crystal; symmetry; system; method; remark; surface formation energy [J m⁻²]
MgHg2; I4/mmm, no. 139; (100)-oriented surface, thickness t = 9.8 Å; DFT (PBE); -; 0.46
ZrPtGe; F-43m; (110) surface, 6.5 Å film; DFT (PBEsol); -; 2.12
Co3Al8; C2/m; (100) surface, 4.0 Å film; SevenNet-0 (machine-learned potential); -; 1.24
ordered In0.4Al0.6As; R3m, no. 160; (11-20)-oriented surface, thickness t = 6.2 Å; MACE-MPA-0 (machine-learned potential); -; 0.53
B1 zinc oxide; -; (110)-oriented surface, thickness t = 15.1 Å; SCAN; doubtful: it includes the strain energy of another functional's geometry; 1.79
Mn2GaAl; Pmmm; (110) surface, 13.0 Å film; PW91; doubtful: it includes the strain energy of another functional's geometry; 1.50
B19 WIr; Pmma, no. 51; (100)-oriented surface, thickness t = 8.9 Å; DFT (PBEsol); -; 3.02
B1 scandium nitride; -; (001)-oriented surface, thickness t = 6.8 Å; MACE-MPA-0 (machine-learned potential); -; 1.36
PtNiGe2; Pmn2_1, no. 31; (010)-oriented surface, thickness t = 16.7 Å; DFT (PBE); -; 1.48
ordered In0.5Ga0.5Te; R-3m, no. 166; (11-20)-oriented surface, thickness t = 4.2 Å; DFT (PBEsol); -; 0.22
CoNiAl; P3m1, no. 156; (11-20)-oriented surface, thickness t = 6.5 Å; MACE-MPA-0 (machine-learned potential); -; 1.83
K2PtH4; I4/mmm, no. 139; (100)-oriented surface, thickness t = 5.7 Å; DFT (PBE); doubtful: it includes the strain energy of another functional's geometry; 0.25